* methylated amorphous SiO2 (a model of SiOCH), with 2.8 Si-CH3 and 1.4 OH per nm², reaction RuCpEt(CO)2 → Ru(C5H5)Et(CO)* + CO (RuCpEt(CO)2 = dicarbonyl(cyclopentadienyl)(ethyl)ruthenium), 1.45 nm² cell: ωB97M-V//r²SCAN+rVV10 (remark: r2SCAN+rVV10 missed its lab check on barriers; one patch of a glass that a learned potential made; the slab may have a lower form) surface reaction barrier starting from the adsorbed state 2.17 eV, transition-state energy referenced to the reactants at infinite separation 1.39 eV
* bare Si(100), with buckled dimers (p(2×2)), reaction N2H4 → NHNH2* + H* (dissociative adsorption), 1.18 nm² cell: RPBE//r²SCAN+rVV10 (remark: r2SCAN+rVV10 missed its lab check on barriers) E$_{act}$ (adsorbed reactants → TS) 0.83 eV, E(TS) − E(separated reactants) -0.26 eV, E$_{a}$ (reverse) 1.16 eV
* H/Si$_{0.5}$Ge$_{0.5}$(100)-(2×1) (two H per dimer, one on each atom), reaction Ge-H* + HfCl4 → Ge-Cl* + HfHCl3, supercell area of 1.22 nm²: ωB97M-V//r²SCAN+rVV10 (remark: r2SCAN+rVV10 missed its lab check on barriers; one random arrangement of the alloy) surface reaction barrier starting from the adsorbed state 1.35 eV, transition-state energy referenced to the reactants at infinite separation 0.72 eV
* a-Si$_{3}$N$_{4}$ with 4.3 NH$_{2}$/nm² and 4.3 NH/nm², reaction MoOF4 → MoOF3* + F* (opening one of the surface's Si-N bonds), supercell area of 1.16 nm²: optB88-vdW//r²SCAN+rVV10 (remark: r2SCAN+rVV10 missed its lab check on barriers; an electron probably moves on adsorption; its edge-sharing tetrahedra may be unusually reactive; one patch of a glass that a learned potential made; the slab has a lower form) surface reaction barrier starting from the adsorbed state 0.71 eV